DFT results

Sc2MnSe4 (Fd-3m) / r2SCAN / theoretical electronic band gap 0.65 eV
ordered Hf0.75Ti0.25O2 (#21) / HSE06 / theoretical electronic band gap 4.59 eV
ordered Ga0.8In0.2N (#166) / PBEsol / lowest optical-branch frequency at the BZ center (negative for an imaginary mode) 86.19 cm-1
ordered PtSi0.25Ge0.75 (#6) / PBEsol / lattice constant a 5.708 Å / b-axis length 3.670 Å / lattice parameter c 6.058 Å / mass density 13.43 g/cm3 / average nearest-neighbor distance ⟨dNN⟩ 2.465 Å / lattice parameter β (conventional cell) 90.16 °
TiNbO4 (#113) / MACE-MPA-0 (machine-learned potential) / lowest optical-branch frequency at the BZ center (negative for an imaginary mode) 89.54 cm-1
ordered W0.5Mo0.5SSe (#160), at 3 GPa / GFN1-xTB (tight binding) / volume 17.3 Å³ per atom
HgPSe2 (R-3m) / PBE / DOS within ~0.2 eV of EF 0.499 states/eV per atom / average Fermi velocity 6.702 10⁵ m/s
MnVSb2Br2 (#6), on the lattice of MnVAs2Br2 / PBEsol / magnetic moment 0.32 Bohr magnetons per atom
L12 YPt3 / PBEsol (remark: without LO-TO splitting) / highest Γ-point phonon frequency 202 cm-1
TaWS4, isolated sheet, +2.25% uniaxial strain in its plane, at right angles to a shortest lattice vector / PBEsol / DOS within ~0.2 eV of EF 0.401 states/eV per atom / strain energy 5.570 meV per atom / σ2D (uniaxial, tensile positive) 2.764 N/m
AsSb3Se2Te4 (#160) / PBE+D3(BJ) / volume 28.4 Å³ per atom
CaBe2CS (#156), +3.6% biaxial strain in the (0001) plane / revPBE / strain energy 19.74 meV per atom / average in-plane stress (tensile positive) 6.474 GPa